{"compound": "wurtzite-derived CdGeN2", "method": "DD-RSH-CAM with spin-orbit coupling", "calculated band gap [eV]": 2.53}